{"formula": "monoclinic Cu₃Ag₆Pd₃Sn₄", "sg": "Cm, monoclinic", "xc": "HSE06", "remark": "doubtful: it includes the strain energy of another functional's geometry", "excess enthalpy over a mechanical mixture of Pmm2 Cu₃Ag₃Sn₂ and Pmm2 Ag₃Pd₃Sn₂ [meV atom⁻¹]": -20.12}